{"compound": "α-cristobalite SiO2(101) with 4.9 single silanols per nm²", "system": "reaction Ga-O-H* + Zr(NMe2)4 → Ga-O-Zr(NMe2)3* + HNMe2 (next cycle's ligand exchange; following O-H* + GaMe3 → O-GaMe2* + CH4 and then O-GaMe2* + H2O → O-GaMe(OH)* + CH4 and then O-GaMe(OH)* + H2O → O-Ga(OH)2* + CH4; the grafted Ga is bonded to one O and one OH of the surface), 1.63 nm² cell", "method": "transition-state theory on rev-vdW-DF2//r2SCAN+rVV10", "remark": "r2SCAN+rVV10 missed its lab check on barriers; a lower path may exist; other bonds change too; the products lie above the transition state; the starting surface has a lower form", "log10(k/s⁻¹) from the adsorbed state at 100 °C": 6.6, "log10(k/s⁻¹) from the adsorbed state at 200 °C": 8.0, "log10(k/s⁻¹) from the adsorbed state at 300 °C": 8.9, "log10(k/s⁻¹) from the adsorbed state at 400 °C": 9.6}
{"compound": "β-Si3N4(0001) with 6.0 NH2 and 6.0 NH per nm²", "system": "reaction N-WCl4* + N2H4 → N-WCl3(NHNH2)* + HCl (co-reactant's ligand exchange; following N-H* + WCl5 → N-WCl4* + HCl; the grafted W is bonded to one N of the surface; one surface proton has also moved), 1.50 nm² cell", "method": "transition-state theory on rev-vdW-DF2//r2SCAN+rVV10", "remark": "r2SCAN+rVV10 missed its lab check on barriers; a lower path may exist; the products lie above the transition state", "log10(k/s⁻¹) from the adsorbed state at 400 °C": 6.1}
{"compound": "Ge(100)-(2×1) with each dimer carrying OH on one atom and H on the other, OH always on the same side of the row", "system": "reaction O-H* + MgCp2 → O-Mg(C5H5)* + CpH (first ligand exchange), 1.28 nm² simulation cell", "method": "transition-state theory on HSE06-D3(BJ)//r2SCAN+rVV10", "remark": "r2SCAN+rVV10 missed its lab check on barriers; a higher saddle may lie on the way", "log10(k/s⁻¹) from the adsorbed state at 100 °C": 5.4, "log10(k/s⁻¹) from the adsorbed state at 200 °C": 6.6, "log10(k/s⁻¹) from the adsorbed state at 300 °C": 7.3, "log10(k/s⁻¹) from the adsorbed state at 400 °C": 7.9}
{"compound": "clean monoclinic HfO₂(-111)", "system": "reaction TiCl4 → TiCl3* + Cl* (dissociative adsorption), computational cell spanning 1.31 nm^2", "method": "transition-state theory on RPBE//r2SCAN+rVV10", "remark": "r2SCAN+rVV10 missed its lab check on barriers", "log10(k/s⁻¹) from the adsorbed state at 100 °C": 5.1, "log10(k/s⁻¹) from the adsorbed state at 200 °C": 6.6, "log10(k/s⁻¹) from the adsorbed state at 300 °C": 7.6, "log10(k/s⁻¹) from the adsorbed state at 400 °C": 8.3}
{"compound": "Ge-capped Si(001)-(2×1) surface, otherwise clean", "system": "reaction SnH2* → SnH* + H* (decomposition of an adsorbed fragment; the group's H moves to a surface Ge atom that is two bonds from its site) bridging the two atoms of one dimer (Ge and Ge), computational cell spanning 2.36 nm^2", "method": "transition-state theory on HSE06-D3(BJ)//r2SCAN+rVV10", "remark": "r2SCAN+rVV10 missed its lab check on barriers", "lg(k/s⁻¹) for passage through the transition state at 400 °C": 8.4, "lg(k/s⁻¹) for passage through the transition state at 600 °C": 9.4, "lg(k/s⁻¹) for passage through the transition state at 800 °C": 10.0, "lg(k/s⁻¹) for passage through the transition state at 1000 °C": 10.4}
{"compound": "otherwise clean InN(10-10)", "system": "reaction In(CH3)2* → InCH3* + CH3* (decomposition of an adsorbed fragment; the group's CH3 moves to a surface In atom that is three or more bonds from its site, and its In atom bonds to a surface N atom that is two bonds from its site) at two bonded surface atoms (In-H and N-In(CH3)2), 1.61 nm² cell", "method": "transition-state theory on r2SCAN+rVV10", "remark": "this method missed its lab check on barriers; the surface rearranged as it relaxed", "log k (base 10, s⁻¹) relative to the beginning of the reaction pathway, T = 400 °C": 10.7, "log k (base 10, s⁻¹) relative to the beginning of the reaction pathway, T = 550 °C": 10.9, "log k (base 10, s⁻¹) relative to the beginning of the reaction pathway, T = 700 °C": 11.1}
{"compound": "hydroxylated α-Al₂O₃(0001) surface bearing 5.1 terminal OH and 5.1 bridging OH per nm²", "system": "reaction O-H* + Si2Cl6 → O-Si(SiCl3)Cl2* + HCl (first ligand exchange; SiCl3 = trichlorosilyl), computational cell spanning 1.37 nm^2", "method": "transition-state theory on rev-vdW-DF2//r2SCAN+rVV10", "remark": "r2SCAN+rVV10 missed its lab check on barriers; a higher saddle may lie on the way", "log10(k/s⁻¹) from the adsorbed state at 300 °C": 10.5, "log10(k/s⁻¹) from the adsorbed state at 400 °C": 10.7}
{"compound": "otherwise chlorine-terminated Si(001)-2×1 surface", "system": "reaction Si3H8(g) → Si3H7* + H* (dissociative adsorption) at the two atoms of one dimer (bare Si and bare Si), computational cell spanning 2.36 nm^2", "method": "transition-state theory on rev-vdW-DF2//r2SCAN+rVV10", "remark": "r2SCAN+rVV10 missed its lab check on barriers", "log10(k/s⁻¹) from the adsorbed state at 800 °C": 10.9, "log10(k/s⁻¹) from the adsorbed state at 1000 °C": 11.2}